Computed values

Calculations on Sn_Te in α-germanium telluride with HSE06 hybrid DFT yield a distance from the Sn atom to its nearest neighbour, Ge (charge 0) of 2.80 Å, a displacement of the Sn atom from the lattice site (charge 0) of 0.34 Å, a distance from the Sn atom to its nearest neighbour, Ge (charge -1) of 2.77 Å, a displacement of the Sn atom from the lattice site (charge -1) of 0.10 Å, a distance from the Sn atom to its nearest neighbour, Ge (charge -2) of 2.74 Å and a displacement of the Sn atom from the lattice site (charge -2) of 0.11 Å.